RPBE//rev-vdW-DF2 predicts that the CH2NC* ⟶ CH2* + CN* dissociation on the mixed Ru/Si-terminated (110) facet of RuSi (CsCl type) (remark: not checked against measurements) has a reaction energy E_rxn, non-interacting separate adsorbates of 0.38 eV.
r2SCAN+rVV10//rev-vdW-DF2 predicts that NH3* + O* -> NH2* + OH* on Ru (0001) (remark: not checked against measurements) has a reaction energy E_rxn, non-interacting separate adsorbates of 0.57 eV.
rev-vdW-DF2//r2SCAN+rVV10 gives the etch step (*Ge)GeCl3 → *GeCl + GeCl2(g) (GeCl2 leaving; once the site has reacted with 2 HCl) on Ge(100)-(2×1), with one Cl on each dimer atom (1.28 nm² cell) (remark: r2SCAN+rVV10 missed its lab check on desorption; includes the strain of a crowded layer) a ΔE to the separated products of 0.30 eV and a desorption energy of the product molecule of 0.37 eV.
r2SCAN on r2SCAN+rVV10 geometries gives the reaction Si-C + H2O → Si-OH + H-C of one molecule with one Si-C bond in amorphous Si-O-C network in which 9% of the atoms are C and none are H (model stoichiometry Si42C10O64) (r(Si–C) = 2.05 Å, one bond selected for low ETS, attacked Si CN = 2 (O) + 2 (C), leaving C CN = 4 (Si), θ(Si–C–Si) = 100°/101°/113° to this bond) (remark: the same calculation in r2SCAN+rVV10 missed its lab check on reaction energies; the glass is a bond-switching model) a ΔE_rxn (vs. free molecule + empty glass, negative = favourable) of -0.89 eV.
ωB97M-V//r2SCAN+rVV10 gives the reaction O-H* + Hf(MeCp)2Me(OMe) → O-Hf(MeCp)2(OMe)* + CH4 (Hf(MeCp)2Me(OMe) = methoxo(methyl)bis(methylcyclopentadienyl)hafnium) at a full inhibitor layer of trimethoxy(propyl)silane (bound by Si(nPr)(OMe)3 + H* → SiC5H13O2* + CH4O; 2.8 per nm²), less one molecule per cell, on a-SiO2 with an OH site density of 4.1 sites/nm² (cell footprint 1.45 nm²) (remark: not checked against measurements; one patch of a glass that a learned potential made; the separated products may be too high; the slab has a lower form) an E(separated products) − E(separated reactants) of -1.98 eV.
RPBE//rev-vdW-DF2 gives CH2C* + O* -> CHC* + OH* on Mo (321) (remark: not checked against measurements) a reaction energy E_rxn, non-interacting separate adsorbates of -0.08 eV.
r2SCAN+rVV10//rev-vdW-DF2 predicts that CH3NC(ads) → CH2NC(ads) + H(ads) on IrAl(110) with mixed Al/Ir termination (remark: not checked against measurements) has a reaction energy E_rxn, non-interacting separate adsorbates of 0.20 eV.
RPBE//rev-vdW-DF2 gives CH3C(CH)OH(ads) → CH3C(C)OH(ads) + H(ads) on the Rh(111) surface (remark: not checked against measurements) a reaction energy E_rxn, non-interacting separate adsorbates of -0.66 eV.
r2SCAN+rVV10//rev-vdW-DF2 predicts that the reaction SiBrI2* → SiI2* + Br* on Si-terminated C49-TiSi2(021) (axes a < c < b) (remark: not checked against measurements; the surface itself rearranges; an adsorbate has partly split) has a reaction energy E_rxn, non-interacting separate adsorbates of -0.58 eV.
RPBE//rev-vdW-DF2 predicts that the reaction Ir(acac)* → Ir* + acac* on Ir(111) (acac: acetylacetonate) (remark: this method puts whole depositions too far uphill) has a reaction energy E_rxn, non-interacting separate adsorbates of 0.72 eV.
r2SCAN+rVV10//rev-vdW-DF2 gives the reaction SiCl2OCH(CH2N(CH3)2)(CH3)* → dmap* + SiCl2* on Ni-terminated δ-Ni2Si(100) (axes b < a < c) (dmap: 1-dimethylamino-2-propoxide) (remark: not checked against measurements) a reaction energy E_rxn, non-interacting separate adsorbates of 0.35 eV.
r2SCAN+rVV10 predicts that the reaction C6H6N* + H2 → aniline + H* at a full inhibitor layer of aniline (bound by aniline + OH* → C6H6N* + H2O; 4.2 per nm²) on a-HfO2 with an OH site density of 6.7 sites/nm² (cell footprint 1.19 nm²) (remark: this method missed its lab check on layers' densities and losses; one patch of a glass that a learned potential made) has a reaction energy from the separated reactants to the adsorbed products of 0.92 eV, an E(separated products) − E(separated reactants) of 1.56 eV and a desorption energy E_des of the gas-phase product of 0.64 eV.